DFT results

| crystal | system | functional | remark | principal ¹⁷⁷Hf hyperfine value (smallest in size) [MHz] | principal ¹⁷⁷Hf hyperfine value (middle in size) [MHz] | principal ¹⁷⁷Hf hyperfine value (largest in size) [MHz] |
|---|---|---|---|---|---|---|
| monoclinic HfO2 | tin-for-hafnium substitution (Sn_{Hf}), charge +1, spin 1/2, about C1 symmetry, nucleus: Hf with 7 O at 2.03 to 2.21 Å, 2.17 Å from the atom with the most spin | HSE06 | the isotropic part lacks core polarization | -15.3 | -16.4 | -17.9 |